Calculated properties

When hole transport in TiSnO4 (Cm, monoclinic) is calculated with HSE06 + spin-orbit coupling, the Seebeck coefficient S at T = 600 K and doping concentration 1e+18 cm⁻³ is 646 μV K⁻¹, the Seebeck coefficient S at T = 600 K and doping concentration 1e+19 cm⁻³ is 448 μV K⁻¹, the Seebeck coefficient S at T = 600 K and doping concentration 1e+20 cm⁻³ is 255 μV K⁻¹ and the Seebeck coefficient S at T = 600 K and doping concentration 1e+21 cm⁻³ is 95 μV K⁻¹.

We ran r2SCAN on BaPtTeO6 (P312, trigonal) (evaluated at temperature T = 300 K) and found that its lattice thermal conductivity κL in the a direction is 10 W/(m·K), its LTC along the b-axis is 10 W/(m·K) and its κ_lat (c axis) is 4.2 W/(m·K).

We ran r2SCAN+rVV10 and PBEsol+U on ZnMnGa4Se8 (C2, monoclinic) and found that its static k value is 10.5.

We ran HSE06 + spin-orbit coupling on hole transport in MgZn2N2 (P-3m1, trigonal) and found that its max. power factor/τ (T = 300 K) is 10 ×10¹⁰ W/(m K² s), its max. power factor/τ (T = 600 K) is 33 ×10¹⁰ W/(m K² s) and its max. power factor/τ (T = 900 K) is 61 ×10¹⁰ W/(m K² s).

We ran r2SCAN on TiV3N4 (Pm-3m, cubic) (remark: has imaginary modes) and found that its minimum phonon frequency (negative if imaginary) is -163 cm⁻¹ and its highest lattice vibrational frequency is 663 cm⁻¹.

We ran r2SCAN + spin-orbit coupling on hole transport in GeP2Se6 (R3, rhombohedral) (remark: The undoped crystal's own electrons and holes change the coefficient by 10 μV/K or more up to 10¹⁸ per cm³ at 600 K and up to 10²⁰ at 900 K, and the second set's often at heavier doping and lower temperature too. Those values, of which some even have their sign reversed, hang on the gap, and on giving electrons and holes the same relaxation time. r2SCAN usually makes a gap too narrow. HSE06 gives these bands a gap of 1.01 eV) and found that its Seebeck coefficient S at T = 900 K and doping concentration 1e+18 cm⁻³ is -195 μV K⁻¹, its Seebeck coefficient S at T = 900 K and doping concentration 1e+19 cm⁻³ is 73 μV K⁻¹, its Seebeck coefficient S at T = 900 K and doping concentration 1e+20 cm⁻³ is 404 μV K⁻¹ and its Seebeck coefficient S at T = 900 K and doping concentration 1e+21 cm⁻³ is 225 μV K⁻¹.

When hole transport in Zn2VN3 (Cmc21, orthorhombic) is calculated with HSE06 + spin-orbit coupling, the Seebeck coefficient S at T = 300 K and doping concentration 1e+18 cm⁻³ is 580 μV K⁻¹, the Seebeck coefficient S at T = 300 K and doping concentration 1e+19 cm⁻³ is 383 μV K⁻¹, the Seebeck coefficient S at T = 300 K and doping concentration 1e+20 cm⁻³ is 195 μV K⁻¹ and the Seebeck coefficient S at T = 300 K and doping concentration 1e+21 cm⁻³ is 64 μV K⁻¹.

We ran r2SCAN + spin-orbit coupling on hole transport in magnesium sulfide (R3m, rhombohedral) and found that its Seebeck coefficient S at T = 900 K and doping concentration 1e+18 cm⁻³ is 827 μV K⁻¹, its Seebeck coefficient S at T = 900 K and doping concentration 1e+19 cm⁻³ is 629 μV K⁻¹, its Seebeck coefficient S at T = 900 K and doping concentration 1e+20 cm⁻³ is 432 μV K⁻¹ and its Seebeck coefficient S at T = 900 K and doping concentration 1e+21 cm⁻³ is 244 μV K⁻¹.

When BaSiAs2 (I-42d, tetragonal) (evaluated at temperature T = 600 K) is calculated with r2SCAN+rVV10, the lattice thermal conductivity κL in the a direction is 1.1 W/(m·K), the LTC along the b-axis is 1.1 W/(m·K) and the κ_lat (c axis) is 0.58 W/(m·K).

When CuP4Se4I (Cmce, orthorhombic) is calculated with r2SCAN+rVV10, the phonon free energy Fph(50 K) is 36 meV per atom, the phonon free energy Fph(100 K) is 31 meV per atom, the phonon free energy Fph(200 K) is 10 meV per atom, the phonon free energy Fph(298 K) is -21 meV per atom, the phonon free energy Fph(600 K) is -156 meV per atom and the phonon free energy Fph(1000 K) is -395 meV per atom.

We ran r2SCAN on Sr2Sn3O8 (P63mc, hexagonal) and found that its static k value is 8.8.

We ran HSE06 + spin-orbit coupling on electrons in BaSr2O3 (P-3m1) and found that its Seebeck coefficient S at T = 600 K and doping concentration 1e+18 cm⁻³ is -613 μV K⁻¹, its Seebeck coefficient S at T = 600 K and doping concentration 1e+19 cm⁻³ is -416 μV K⁻¹, its Seebeck coefficient S at T = 600 K and doping concentration 1e+20 cm⁻³ is -224 μV K⁻¹ and its Seebeck coefficient S at T = 600 K and doping concentration 1e+21 cm⁻³ is -72 μV K⁻¹.

When Mg3BiSb (P21/m, monoclinic) (evaluated at temperature T = 300 K) is calculated with r2SCAN+rVV10, the third- to second-order force ratio F3/F2 in percent at classical thermal displacements is 22, the percent 4-phonon contribution to τ⁻¹ of heat-carrying phonons is 10 and the percentage contribution of tunneling to thermal conductivity is 5.

We ran r2SCAN + spin-orbit coupling on electron carriers in Mg5CdS6 (C2/m, monoclinic) and found that its max. power factor/τ (T = 300 K) is 7.8 ×10¹⁰ W/(m K² s), its max. power factor/τ (T = 600 K) is 21 ×10¹⁰ W/(m K² s) and its max. power factor/τ (T = 900 K) is 35 ×10¹⁰ W/(m K² s).

We ran PBEsol + spin-orbit coupling on MgNi2Sb (Fm-3m, cubic) and found that its EPC constant λ is 0.54, its partial λ of the lowest three phonon branches relative to λ_tot is 69 %, its superconducting critical temperature Tc is 1.0 K, its anisotropic superconducting transition temperature is 1.5 K, its McMillan Tc is 1.1 K and its Allen–Dynes Tc is 1.2 K.

When HgVO3 (P-1, triclinic) (evaluated at temperature T = 300 K) is calculated with r2SCAN+rVV10, the median group speed of heat-carrying modes in the direction of poorest heat conduction is 1.0 km s⁻¹ and the median lifetime of heat-carrying phonons along the direction of lowest thermal conductivity is 8.3 ps.